{"compound": "Sc₂InN", "space_group": "#194", "method": "r²SCAN", "shear modulus G [GPa]": 75, "Young's modulus E [GPa]": 184}
{"compound": "Ag₈Nb(BC₄N₄)₇(CN)₄", "space_group": "#146", "method": "r²SCAN", "mass per unit volume [g/cm³]": 2.04, "ΔE vs. competing phases [meV per atom]": 617, "crystal binding energy relative to isolated atoms [eV per atom]": 5.54}